{"formula": "Sb-doped monoclinic ZrO2 (P21/c) with Sb on 6.25% of cation sites and charge-compensating vacancies on 1.56% of O sites", "case": "0 GPa, Zr30Sb2O63 quasirandom supercell, single configuration", "xc": "HSE06 hybrid DFT", "mean strain-clamped static permittivity, electronic plus ionic": 20.1, "lowest principal static dielectric constant at constant strain": 17.6, "intermediate principal low-frequency dielectric constant at constant strain, ionic plus electronic": 20.8, "highest principal component of the static clamped-strain permittivity": 21.9}
{"formula": "rutile TiO2", "case": "(100) film strained 50% of the way to the lattice of IrO2, space group Pnn2", "xc": "r2SCAN+rVV10", "remark": "not checked against measurements; functionals give different space groups", "average bond length dav of Ti [Å]": 1.955, "shortest Ti bond length [Å]": 1.893, "effective CN of Ti atoms": 5.7, "maximum atomic displacement of Ti relative to its ideal position [Å]": 0.11, "maximum atomic displacement of O relative to its ideal position [Å]": 0.01}
{"formula": "non-crystalline Al2O3 with 7.2 surface OH groups per square nanometer", "case": "reaction EtSH → SEt* + H* (by S-H scission; EtSH = ethanethiol), 1.11 nm² periodic slab, gas held at 10 Pa", "xc": "transition-state theory on optB88-vdW//r2SCAN+rVV10", "remark": "r2SCAN+rVV10 missed its lab check on sticking probabilities; one patch of a glass that a learned potential made; the product can fall back, so it assumes a further step that takes 1 s; the slab has a lower form; with estimated vibrations", "log10(r_net / s⁻¹) per site at 150 °C, competing reactions neglected": -11.0, "log10(r_net / s⁻¹) per site at 250 °C, competing reactions neglected": -11.6, "log10(r_net / s⁻¹) per site at 350 °C, competing reactions neglected": -11.9, "log10(r_net / s⁻¹) per site at 450 °C, competing reactions neglected": -12.2}
{"formula": "the gas-phase ligand exchange TaI5 + Al(CH3)3 → Ta(CH3)I4 + Al(CH3)2I", "xc": "ωB97X-D3(BJ)", "distance between the newly bonded Al and I atoms in the second product [Å]": 2.47, "MBO of the newly formed Al–I bond in product 2": 1.13, "Al Hirshfeld charge (product 2) [e]": 0.53}